DFT results

* Be4OF6 [P63mc]: a switching path (energies and Berry phases in r2SCAN+rVV10) intrinsic coercive field 96.3 MV/cm
* Rb3(OH)3·2H2O [Pm]: a switching path (energies and Berry phases in r2SCAN+rVV10) intrinsic coercive field 67.8 MV/cm